Calculated properties

compound & system & theory & remark & result \\
\hline
clean TiN(100) & surface Ti atom (bonded to 5 N, and to O of the adsorbate; 0.2 Å above the adsorbate-free surface's top heavy atom) beside intact adsorbed HCHO, surface coverage 0.86 nm⁻² & PBEsol ΔSCF on r2SCAN+rVV10 geometries & its lab check passed, but had no case like this; its calibration, in a metal, may not carry over & Ti 2p3/2 core-level binding energy (CLBE, Fermi-level reference, aligned to one measured peak) 455.37 eV \\
gaseous AuCl(CO) & name: carbonylchlorogold & binary-encounter-Bethe (BEB) theory on G0W0 levels//ωB97X-D3(BJ) & not checked against measurements & total ionization cross section at an incident electron energy of 100 eV 12.1 Å²; total ionization cross section at an incident electron energy of 200 eV 9.91 Å²; total ionization cross section at an incident electron energy of 500 eV 5.99 Å²; total ionization cross section at an incident electron energy of 1000 eV 3.67 Å² \\
In-Ga-Zn oxide (amorphous, 2:3:1 metal atomic ratio) & O atom (bonded to 1 In and 2 Ga; to 2 In and 2 Ga without the defect; 3.01 Å from the defect) at an O vacancy holding one H (charge -1; as H on metal; the missing O was bonded to 3 In; nearest metals In at 1.8 Å, In at 2.3 Å, In at 2.5 Å, Zn at 2.9 Å and Ga at 3.0 Å) & r²SCAN & such values missed their lab check; a learned potential made the glass; metals trap two of the electrons, and in HSE06 such forms are almost never as stable as charge +1 & ¹⁷O quadrupole coupling constant (C_Q) 5.97 MHz; electric field gradient asymmetry parameter 0.25 \\
a Ge vacancy near the interface of HfO2 on Ge(001) & 0.5 Å into the Ge from interface 1, the upper (001) face of Ge against HfO2, at a site bonded to 2 Ge + 2 O & HSE06 & one site in one model; one charge is only metastable; includes a wider rearrangement of the stack; not converged with the cell's size; this method missed its lab check; includes rebonding & charge transition level above the Ge VBM for -3 → -2, at the fixed geometry of the initial charge state 0.64 eV; E$_{relax}$ after vertical transition (-3 → -2) 0.21 eV; ΔQ between the relaxed geometries of charge states -2 and -3 10.7 amu^½ Å \\
wurtzite AlN with Mg on 8.33% of the cation sites and Si on 8.33% of the cation sites & (0001) film at +2% biaxial strain, one quasi-random Al40Mg4Si4N48 cell, uniform polarization reversal through the layered hexagonal structure & r²SCAN & not checked against measurements & ferroelectric switching energy barrier 284.3 meV per formula unit; end-point energy difference of the switching path (final minus initial) at fixed dopant arrangement 2.2 meV per formula unit; switched charge density along c divided by two (P$_s$) 125.8 μC/cm2 \\
nitrided SiO$_2$ on the (11-20) face of 4H-SiC & N atom (bonded to 3 Si at 1.75 to 1.77 Å; 5.9 Å from the defect's centre; 0.9 Å into the 4H-SiC from the interface) at interstitial H (charge -1; 3.5 Å into the amorphous SiO2 from the interface) in a stack & HSE06 ΔSCF & atoms' shifts narrowly missed their lab check; one small model of the interface & ΔE$_B$(N 1s) relative to the same atom in the defect-free system -0.33 eV \\
N-doped Pca2₁ Hf$_{0.5}$Zr$_{0.5}$O$_2$ with N substituting on 3.12% of the anion sublattice and compensating O vacancies on 1.56% of O sites & (111) layer biaxially strained by +2%, one Hf$_{16}$Zr$_{16}$O$_{61}$N$_2$ quasirandom cell, no configurational averaging & r2SCAN+rVV10 & - & volume/cation 34.41 Å³; mean anion polar displacement (fluorite reference) 0.255 Å; in-plane film stress, averaged over the two in-plane directions (tensile > 0) 6.9 GPa \\
alpha-quartz silica & Zr–Zr complex (Zr$_{\mathrm{Si}}$–Zr$_{\mathrm{Si}}$), charge +1, spin 1/2, about C1 symmetry, nucleus: Zr with 6 O at 1.90 to 2.83 Å, part of the defect, 2.17 Å from the atom with the most spin & HSE06 & the isotropic part is numerically unsure by about 3 MHz; the isotropic part lacks core polarization & A(⁹¹Zr) principal value (smallest in magnitude) 18.6 MHz; zirconium-91 principal hyperfine coupling (intermediate in magnitude) 19.2 MHz; ⁹¹Zr principal hyperfine coupling constant of largest magnitude 19.6 MHz \\